Calculated properties

compound  case  theory  remark  zero-phonon line energy E_ZPL for capture of an electron by the defect with charge 0 [eV]  lattice reorganization energy λ (e⁻ capture, initial q = 0) [eV]  mean energy of the phonons coupled to electron capture by a center of charge 0 [meV]  lower-bound Huang-Rhys factor for capture of an electron by the defect with charge 0  classical energy barrier to non-radiative electron capture by the defect in charge state 0 [eV]  vertical emission energy for radiative electron capture by the 0 state [eV]
high-temperature monoclinic BiPO₄  Mg substituting for Bi (Mg_Bi)  r2SCAN with HSE06 band edges  further charges may be stable  4.07  1.21  77  15.7  1.70  2.87